1. Sr2Ni2OSe2F2 (#139), P = 12 GPa: DFT-LDA DOS within ~0.2 eV of EF 0.498 states/eV per atom
2. Pt5Ga (P-62m): DFT (PBEsol) DOS within ~0.2 eV of EF 1.028 states/eV per atom, polycrystalline shear modulus in the Voigt-Reuss-Hill approximation 48.92 GPa, Hill-averaged Young's modulus 138.0 GPa, C11 339.9 GPa, C12 228.0 GPa, C13 207.6 GPa